Simulation summary

Ta4ZrTe10 (R3m) by N12 (remark: doubtful: it includes the strain energy of another functional's geometry) -> E_form -0.43 eV per atom
Ba2AuN (Cmcm) by PBEsol -> E_form -0.59 eV per atom
C4Cl4S3 (P-1) by r2SCAN+rVV10 -> E_form -0.02 eV per atom
Mg5Ag3 (Cmmm) by r2SCAN -> E_form -0.16 eV per atom
Fe3Co5 (Pmmm) by PBEsol -> E_form 0.01 eV per atom
CsEuTe2 (P6_3/mmc) by PBEsol -> E_form -1.25 eV per atom
YTaN2O (Fmmm) by PBEsol -> E_form -1.98 eV per atom
MgZnSSe (P63mc) by r2SCAN -> E_form -1.24 eV per atom
TiTaSTe3 (P3m1) by r2SCAN+rVV10 -> E_form -0.78 eV per atom
Ca2AlTaO6 (Fm-3m) by WC -> E_form -3.10 eV per atom
LiAgSc2Se4 (I-4) by r2SCAN -> E_form -1.40 eV per atom
Al4SbSe3 (I4/mmm) by r2SCAN -> E_form -0.37 eV per atom
Cs3ReH6 (Fm-3m) by PBEsol -> E_form -0.06 eV per atom
AgBiTe2 (R-3m), initialized in the P-3m1 phase by HSE06 (remark: doubtful: it includes the strain energy of another functional's geometry) -> E_form -0.21 eV per atom
NbCu2Al (P4/mmm) by PET-OMat-S (machine-learned potential) -> E_form -0.14 eV per atom
Mo2NiCuAl6 (Amm2) by LDA (remark: doubtful: it includes the strain energy of another functional's geometry) -> E_form -0.18 eV per atom
LiVO3 (R-3) by SCAN -> E_form -2.57 eV per atom
UCuC2 (P4/nmm) by MACE-MPA-0 (machine-learned potential) -> E_form 0.03 eV per atom
AuLi2 (Pnma) by MS-PBEl -> E_form -0.46 eV per atom
Ni2PtAl3 (P3m1) by PBEsol -> E_form -0.37 eV per atom
Ca4RhAg3 (R-3m) by HSE06 -> E_form -0.30 eV per atom
C16H14IN3O2 (P1) by r2SCAN+D3(BJ) -> E_form -0.09 eV per atom
Ag2CdSnSe2Te2 (C2) by PBEsol -> E_form -0.22 eV per atom
Ni3AgInBi (P-6m2) by OFR2 (remark: doubtful: it includes the strain energy of another functional's geometry) -> E_form 0.29 eV per atom